Y₃Lu₃WO₁₂ (#146) was studied in DFT-HSE06 (remark: doubtful: it includes the strain energy of another functional's geometry), where its formation energy referenced to the R-3 phases of Y₆WO₁₂ and Lu₆WO₁₂ equals 1.036 meV atom⁻¹.